{"formula": "Cu2CdTiO4", "sg": "No. 121", "xc": "r²SCAN", "theoretical density [g/cm3]": 6.23, "crystal binding energy relative to isolated atoms [eV atom⁻¹]": 4.65, "density of states at the Fermi energy [per eV per atom]": 0.134}
{"formula": "LaTmP2S2", "sg": "Pnma", "xc": "r2SCAN+rVV10", "theoretical density [g/cm3]": 5.71, "decomposition energy ΔEd (compound minus competing phases) [meV atom⁻¹]": 15}
{"formula": "LiCuAl", "sg": "P-3m1", "xc": "r²SCAN", "theoretical density [g/cm3]": 4.15, "decomposition energy ΔEd (compound minus competing phases) [meV atom⁻¹]": 6, "crystal binding energy relative to isolated atoms [eV atom⁻¹]": 3.25, "density of states at the Fermi energy [per eV per atom]": 0.18}
{"formula": "HfGaAl2", "sg": "No. 139", "xc": "r²SCAN", "theoretical density [g/cm3]": 7.38, "decomposition energy ΔEd (compound minus competing phases) [meV atom⁻¹]": -9, "crystal binding energy relative to isolated atoms [eV atom⁻¹]": 4.55, "density of states at the Fermi energy [per eV per atom]": 0.27}
{"formula": "Sc7In3S12", "sg": "No. 12", "xc": "r2SCAN+rVV10", "theoretical density [g/cm3]": 3.64, "decomposition energy ΔEd (compound minus competing phases) [meV atom⁻¹]": 26, "crystal binding energy relative to isolated atoms [eV atom⁻¹]": 5.21}
{"formula": "AsS3", "sg": "R-3c", "xc": "r2SCAN+rVV10", "theoretical density [g/cm3]": 2.58, "decomposition energy ΔEd (compound minus competing phases) [meV atom⁻¹]": 68, "crystal binding energy relative to isolated atoms [eV atom⁻¹]": 3.11}
{"formula": "CoGa2", "sg": "No. 70", "xc": "r²SCAN", "theoretical density [g/cm3]": 8.31, "decomposition energy ΔEd (compound minus competing phases) [meV atom⁻¹]": 159, "crystal binding energy relative to isolated atoms [eV atom⁻¹]": 3.51, "density of states at the Fermi energy [per eV per atom]": 0.15}
{"formula": "Zn3BN3", "sg": "No. 161", "xc": "r²SCAN", "theoretical density [g/cm3]": 5.60, "crystal binding energy relative to isolated atoms [eV atom⁻¹]": 3.85}
{"formula": "Si5As6O25", "sg": "No. 2", "xc": "r²SCAN", "theoretical density [g/cm3]": 3.44, "decomposition energy ΔEd (compound minus competing phases) [meV atom⁻¹]": 40, "crystal binding energy relative to isolated atoms [eV atom⁻¹]": 5.02}
{"formula": "β-V2N", "sg": "P-31m", "xc": "r²SCAN", "theoretical density [g/cm3]": 6.21, "decomposition energy ΔEd (compound minus competing phases) [meV atom⁻¹]": -119, "crystal binding energy relative to isolated atoms [eV atom⁻¹]": 5.80, "density of states at the Fermi energy [per eV per atom]": 0.51, "experiment": "density = 5.99 g/cm³ (hexagonal, theoretical density)"}
{"formula": "Sm2MnScO6", "sg": "No. 14", "xc": "r2SCAN+U", "theoretical density [g/cm3]": 6.77, "decomposition energy ΔEd (compound minus competing phases) [meV atom⁻¹]": 28}
{"formula": "BaZn2(AsO4)2", "sg": "No. 148", "xc": "GGA-PBEsol", "theoretical density [g/cm3]": 5.37, "decomposition energy ΔEd (compound minus competing phases) [meV atom⁻¹]": 25}
{"formula": "pyrochlore Dy2Mn2O7", "xc": "r²SCAN", "theoretical density [g/cm3]": 7.50, "decomposition energy ΔEd (compound minus competing phases) [meV atom⁻¹]": -54}
{"formula": "LiAl5Sb4Te2", "sg": "No. 5", "xc": "r2SCAN+rVV10", "theoretical density [g/cm3]": 4.18}
{"formula": "Sc5Si3", "sg": "No. 193", "xc": "r²SCAN", "theoretical density [g/cm3]": 3.27, "decomposition energy ΔEd (compound minus competing phases) [meV atom⁻¹]": -90, "crystal binding energy relative to isolated atoms [eV atom⁻¹]": 5.08, "density of states at the Fermi energy [per eV per atom]": 0.60, "experiment": "density = 3.3 g/cm³ (Mn5Si3 type)"}
{"formula": "NaHf2Al7Si", "sg": "No. 129", "xc": "r²SCAN", "theoretical density [g/cm3]": 5.04, "decomposition energy ΔEd (compound minus competing phases) [meV atom⁻¹]": 79, "crystal binding energy relative to isolated atoms [eV atom⁻¹]": 4.25, "density of states at the Fermi energy [per eV per atom]": 0.42}
{"formula": "Rb15Ga(BF4)Br9Cl6", "sg": "No. 160", "xc": "r2SCAN+rVV10", "theoretical density [g/cm3]": 3.20, "decomposition energy ΔEd (compound minus competing phases) [meV atom⁻¹]": 38, "crystal binding energy relative to isolated atoms [eV atom⁻¹]": 3.49}
{"formula": "NaTe2", "sg": "Pnnm", "xc": "r2SCAN+rVV10", "theoretical density [g/cm3]": 4.79, "crystal binding energy relative to isolated atoms [eV atom⁻¹]": 2.52, "density of states at the Fermi energy [per eV per atom]": 0.304}
{"formula": "ZnV3O6", "sg": "R3", "xc": "r²SCAN", "theoretical density [g/cm3]": 5.24, "decomposition energy ΔEd (compound minus competing phases) [meV atom⁻¹]": 39, "crystal binding energy relative to isolated atoms [eV atom⁻¹]": 5.69, "density of states at the Fermi energy [per eV per atom]": 0.62}
{"formula": "NaPrBiScO6", "sg": "Pc", "xc": "r²SCAN", "theoretical density [g/cm3]": 6.44, "decomposition energy ΔEd (compound minus competing phases) [meV atom⁻¹]": 14}
{"formula": "indium(II) telluride", "sg": "No. 12", "xc": "r²SCAN", "theoretical density [g/cm3]": 5.28, "decomposition energy ΔEd (compound minus competing phases) [meV atom⁻¹]": 8, "crystal binding energy relative to isolated atoms [eV atom⁻¹]": 2.80, "experiment": "InTe (tetragonal, I4/mcm): density = 6.29 g/cm³"}
{"formula": "MgThGe3O9", "sg": "R-3", "xc": "r²SCAN", "theoretical density [g/cm3]": 6.58, "decomposition energy ΔEd (compound minus competing phases) [meV atom⁻¹]": 17, "crystal binding energy relative to isolated atoms [eV atom⁻¹]": 5.71}
{"formula": "NbPt2", "sg": "No. 71", "xc": "r2SCAN+rVV10", "theoretical density [g/cm3]": 17.06, "decomposition energy ΔEd (compound minus competing phases) [meV atom⁻¹]": -46, "crystal binding energy relative to isolated atoms [eV atom⁻¹]": 7.11, "density of states at the Fermi energy [per eV per atom]": 0.52}
{"formula": "BaSr4Zn2HfN6", "sg": "No. 129", "xc": "GGA-PBEsol", "theoretical density [g/cm3]": 5.61, "decomposition energy ΔEd (compound minus competing phases) [meV atom⁻¹]": 24}
{"formula": "TiNbO3(PO4)", "sg": "No. 1", "xc": "r²SCAN", "theoretical density [g/cm3]": 4.11, "crystal binding energy relative to isolated atoms [eV atom⁻¹]": 6.28}
{"formula": "Tm5Te8", "sg": "No. 166", "xc": "r2SCAN+rVV10", "theoretical density [g/cm3]": 7.14, "decomposition energy ΔEd (compound minus competing phases) [meV atom⁻¹]": 63, "density of states at the Fermi energy [per eV per atom]": 0.34}
{"formula": "Ta4WC5", "sg": "No. 87", "xc": "r²SCAN", "theoretical density [g/cm3]": 14.67, "decomposition energy ΔEd (compound minus competing phases) [meV atom⁻¹]": 91, "crystal binding energy relative to isolated atoms [eV atom⁻¹]": 8.28, "density of states at the Fermi energy [per eV per atom]": 0.33}
{"formula": "Sc3NiZn2N", "sg": "Fd-3m", "xc": "r²SCAN", "theoretical density [g/cm3]": 5.44, "decomposition energy ΔEd (compound minus competing phases) [meV atom⁻¹]": 58, "crystal binding energy relative to isolated atoms [eV atom⁻¹]": 4.38, "density of states at the Fermi energy [per eV per atom]": 0.75}
{"formula": "CuNb8Si2S16F6", "sg": "No. 164", "xc": "vdW-DF3-opt2", "theoretical density [g/cm3]": 4.03, "decomposition energy ΔEd (compound minus competing phases) [meV atom⁻¹]": 36, "density of states at the Fermi energy [per eV per atom]": 0.43}
{"formula": "KSn2Sb2", "sg": "No. 166", "xc": "rev-vdW-DF2", "theoretical density [g/cm3]": 5.11, "decomposition energy ΔEd (compound minus competing phases) [meV atom⁻¹]": 15, "density of states at the Fermi energy [per eV per atom]": 0.53}
{"formula": "Mo2OsB2", "sg": "P4/mbm", "xc": "r²SCAN", "theoretical density [g/cm3]": 12.08, "decomposition energy ΔEd (compound minus competing phases) [meV atom⁻¹]": 156, "crystal binding energy relative to isolated atoms [eV atom⁻¹]": 6.62, "density of states at the Fermi energy [per eV per atom]": 0.46}
{"formula": "nickel(II) aluminate", "sg": "No. 74", "xc": "r2SCAN+U", "theoretical density [g/cm3]": 4.51, "decomposition energy ΔEd (compound minus competing phases) [meV atom⁻¹]": 20, "experiment": "NiAl2O4 (cubic, Fd-3m): density = 4.45 g/cm³ (theoretical density)"}